First-principles data

[r²SCAN] Sn-doped InAlP₂ (P-4m2, 6.25% of Al sites substituted, 6.8×10²⁰ cm⁻³), periodically doped ordered alloy, neutral impurities, r2SCAN cell parameters from before doping, excluding SOC (remark: not checked against measurements; its carriers are neither clearly free nor bound): proportion of the CBM wavefunction residing on Sn = 3.5 %, E_c(minority spin) − E_c(majority spin) = 0.015 eV